DFT results

At the r2SCAN+rVV10, from the optical spectrum level, ZrIrSn (space group P-62m) (wavelength: 633, thickness: 10) shows a Drude plasma frequency of 2.84 eV.

According to r2SCAN+rVV10, from the optical spectrum, Lu5PtTe4 (space group I4/m) has a Drude plasma frequency of 1.91 eV.

At the r2SCAN, from the optical spectrum level, tetragonal SnIn<sub>2</sub>Pt<sub>5</sub>Pd<sub>4</sub> (space group P4/mmm) shows a Drude plasma frequency of 3.64 eV.

According to r2SCAN, from the optical spectrum, orthorhombic Ru<sub>2</sub>ThSiC (space group Cmcm) has a Drude plasma frequency of 3.07 eV.

According to r2SCAN, from the optical spectrum, orthorhombic ZrScSi<sub>4</sub> (space group Amm2) has a Drude plasma frequency of 4.18 eV.

According to r2SCAN, from the optical spectrum, cubic Be<sub>13</sub>Mg (space group Fm-3c) has a Drude plasma frequency of 3.64 eV.

At the r2SCAN, from the optical spectrum level, Nb<sub>2</sub>CAs MAX phase shows a Drude plasma frequency of 5.10 eV.

According to PBEsol, from the optical spectrum, BaMgIn3 (space group I-4m2) (wavelength: 250, thickness: 10) has a Drude plasma frequency of 3.80 eV.

According to r2SCAN+rVV10, from the optical spectrum, Na2InSn (space group P-6m2) has a Drude plasma frequency of 2.12 eV.

At the r2SCAN, from the optical spectrum level, orthorhombic AuAgSr<sub>2</sub> (space group Amm2) (wavelength: 633, thickness: 10) shows a Drude plasma frequency of 4.26 eV.

At the r2SCAN+rVV10, from the optical spectrum level, LiC8 (space group R3m) shows a Drude plasma frequency of 5.20 eV.

According to PBEsol, from the optical spectrum, Ca2ThS3 (space group P-3m1) (wavelength: 633, thickness: 200) has a Drude plasma frequency of 2.92 eV.

At the r2SCAN, from the optical spectrum level, tetragonal Ni<sub>2</sub>ScSi<sub>3</sub> (space group I4/mmm) shows a Drude plasma frequency of 4.02 eV.

At the PBEsol, from the optical spectrum level, rhombohedral Ga<sub>2</sub>Mg<sub>2</sub>Li (space group R-3m) (wavelength: 250, thickness: 10) shows a Drude plasma frequency of 7.24 eV.

According to r2SCAN, from the optical spectrum, tetragonal Rh<sub>5</sub>ScP (space group P4/mmm) has a Drude plasma frequency of 4.59 eV.

At the r2SCAN, from the optical spectrum level, post-perovskite IrNaO<sub>3</sub> shows a Drude plasma frequency of 3.08 eV.